Computed values

formula, symmetry, system, method, remark, result, experiment
MnGeCl4, C2/m, "sheet, 1 layer", MS0, -, total magnetic moment per atom 0.83 μ_B/atom, -
(1 0 0) tetragonal FeNi3 surface, P4/nmm, 4.9 Å thick film, DFT-r2SCAN, -, work function 4.28 eV, -
trigonal Zn3Cu2AuHf3, P31m, "point defect Hf_Cu⁰, 27-site supercell", DFT-r2SCAN, -, average nearest-neighbor outward relaxation at the defect site 0.105 Å; largest displacement of a host atom 0.183 Å, -
monoclinic PtTiS2Se2, Pm, "point defect I_Se (next to 1 Pt and 2 Ti), 1 out of 8", DFT-HSE06, -, computed largest spacing between adjacent energy levels near the Fermi level 0.540 eV; computed energy gap between occupied and unoccupied states 0.000 eV, -
RbNaTlBi, R3m, "(11-20) surface, 10.6 Å film", MACE-MPA-0 (machine-learned potential), -, E_surf 0.23 J m⁻², -
Ta2CN, P-6m2, "(11-20) surface, 5.9 Å film", optB88-vdW, -, average DOS within approximately ±0.2 eV of the Fermi level 0.592 states/eV per atom, -
(11-20) rhombohedral NiPd2Ge4 surface, R-3m, 9.6 Å thick film, DFT-HSE06, -, computed bandgap energy 0.00 eV, -
AlNb2C MAX phase, P63/mmc, "point defect Mg_Al, with 12.5% magnesium", r2SCAN+D3(BJ)-ATM+SOC, -, average DOS within approximately ±0.4 eV of the Fermi level 0.350 states/eV per atom, -
Hf2PSe2, R-3m, "Mo substituting for Hf, 1 in 14", vdW-DF3-opt1, doubtful: it includes the strain energy of another functional's geometry, substitutional energy 2.42 eV, -
(1 1 0) tetragonal Co4Ir5 surface, I4/mmm, 11.0 Å thick film, SOGGA, not the ground state, average DOS within approximately ±0.2 eV of the Fermi level 1.697 states/eV per atom; spin polarization near the Fermi level -17.87 %; maximum spin magnetic moment on a single atom 1.675 μ_B, -
HfZrTiNi4AsP3, Pm, -, DFT-r2SCAN, -, HfZrTiNi4As4–HfZrTiNi4P4 mixing energy (Pm endmembers as reference) -10.81 meV/atom, -
cubic SnIrMnTi, F-43m, "point defect Ir_Sn⁰, 32-site supercell", DFT-r2SCAN, "doubtful: the moment doesn't fit the electron count, so bands are partly filled on this k-mesh", total spin moment per cell 23.35 μ_B; maximum spin magnetic moment on a single atom 3.527 μ_B, -
thortveitite-type scandium pyrogermanate, -, "vanadium-on-Ge substitution, with 12.5% vanadium", DFT-PBEsol, -, total spin moment per cell 1 μ_B; maximum spin magnetic moment on a single atom 0.718 μ_B, -
(1 0 1) tetragonal Co4Fe surface, I4/m, 7.6 Å thick film, r2SCAN+rVV10, -, work function 4.39 eV, -
BaIrIn2, R3m, -, r2SCAN+SOC, doubtful: it includes the strain energy of another functional's geometry, E_form -0.40 eV atom⁻¹, -
trigonal Ba2H3I, P-3m1, "point defect Sr_Ba, with 25% strontium", rSCAN, -, computed largest spacing between adjacent energy levels near the Fermi level 2.637 eV; computed energy gap between occupied and unoccupied states 2.637 eV, -
monoclinic CoBaSeSO8, Cm, -, PET-OMat-S (machine-learned potential), -, compression modulus 46 GPa, -
rhombohedral InPd3Mg3, R-3m, "point defect Fe_Pd, 1 out of 12", DFT-r2SCAN, -, average DOS within approximately ±0.4 eV of the Fermi level 0.362 states/eV per atom; spin polarization near the Fermi level -4.49 %; total spin moment per cell 2.563 μ_B; maximum spin magnetic moment on a single atom 2.840 μ_B, -
tetragonal Pd12NbSc3, P4/mmm, "point defect Sc_Pd⁰ (site 1 of 5), 32-site supercell", r2SCAN+D3(BJ)-ATM, -, average DOS within approximately ±0.4 eV of the Fermi level 0.363 states/eV per atom, -
orthorhombic K2TeI2Br2, Fmmm, -, TM, -, computed bandgap energy 1.43 eV, -
(0 0 1) orthorhombic mercury selenide surface, Pmmn, 12.8 Å thick film, DFT-r2SCAN, -, computed bandgap energy 0.00 eV, bulk HgSe (F-43m): band gap 0.0 eV (zero-gap material)
tetragonal Ga4Co6FeMn, I4/mmm, -, DFT-PBEsol, -, average DOS within approximately ±0.4 eV of the Fermi level 0.573 states/eV per atom; spin polarization near the Fermi level 19.12 %; maximum spin magnetic moment on a single atom 2.888 μ_B; magnetocrystalline anisotropy energy (positive for an easy axis) 0.034 meV/atom; MAE density (easy axis if positive) 0.477 MJ/m³; orbital magnetic moment μ_L of the most magnetic species 0.011 μ_B, -
trigonal In3P2Sb, P3m1, "point defect P_i⁰, 48-site supercell", B1WC, doubtful, total spin moment per cell 0.001 μ_B; maximum spin magnetic moment on a single atom 0.001 μ_B, -
orthorhombic AuMg2, Pnma, "point defect Au_Mg⁰ (site 2 of 2), 24-site supercell", DFT-r2SCAN, -, average DOS within approximately ±0.4 eV of the Fermi level 0.310 states/eV per atom, -